MACE-MPA-0 (machine-learned potential) run on Au1 Bi1 Sn1 (P3m1), aluminum incorporated on the tin sublattice, site fraction 1/9 finished: ΔE_sub = 0.19 eV
rev-vdW-DF2 run on La5 Mg1 Sc2 (I4mm), indium incorporated on the magnesium sublattice, site fraction 1/4 (remark: doubtful: it includes the strain energy of another functional's geometry) finished: ΔE_sub = -0.71 eV
PBEsol run on Nb1 Ni1 Sn1 (P63/mmc), zinc incorporated on the tin sublattice, site fraction 1/12 finished: ΔE_sub = 0.26 eV
PBEsol run on SrLa3Al8 (P3m1), Ga substituting for Al (site 1 of 4), 1 in 24 finished: ΔE_sub = -0.18 eV
SCAN+rVV10 run on B6 C1 (R-3m), zinc incorporated on the boron sublattice (next to 1 C), site fraction 1/48 (remark: doubtful: it includes the strain energy of another functional's geometry) finished: ΔE_sub = 3.85 eV
vdW-DF3-opt1 run on ordered Mg0.25Hg0.75Se (I-42m), indium incorporated on the mercury sublattice (site 1 of 2), site fraction 1/12 finished: ΔE_sub = -0.49 eV
PET-MAD-S 1.6 (machine-learned potential) run on ruthenium oxide (P42/mnm), germanium incorporated on the ruthenium sublattice, site fraction 1/8 finished: ΔE_sub = -1.16 eV
r2SCAN+rVV10 run on NiAgCu2In8 (C222), Cd substituting for Cu (next to 8 In and 2 Ni), 1 in 6 finished: ΔE_sub = 0.49 eV